compound & method & remark & adatom-surface atom exchange rate per path at 25 °C [s⁻¹] & adatom-surface atom exchange rate per path at 100 °C [s⁻¹] & adatom-surface atom exchange rate per path at 250 °C [s⁻¹] & adatom-surface atom exchange rate per path at 400 °C [s⁻¹] \\
\hline
a single Cu adatom on one layer of pseudomorphic Cu on Pt(111) & transition-state theory on PBEsol with r2SCAN+rVV10's prefactor & not checked against measurements; the added element's arrangement is assumed; the prefactor is assumed, and may be tenfold off & 2.3e+07 & 2.4e+08 & 3.4e+09 & 1.5e+10 \\
isolated Ru(ads) on biaxially strained Cu(110) (ε = −1.5%, compressive) & transition-state theory on PBEsol with r2SCAN+rVV10's prefactor & not checked against measurements; the prefactor is assumed, and may be tenfold off & 1.1e+08 & 9.3e+08 & 1.1e+10 & 4.3e+10 \\